NbMoCo6 (P-6m2); r²SCAN; C33 524.2 GPa; C44 124.4 GPa; isotropic Poisson ratio (VRH) 0.283; isotropic aggregate VP 6.858 km/s; polycrystalline shear wave velocity 3.775 km/s; elastic-constant Debye temperature TD 556.5 K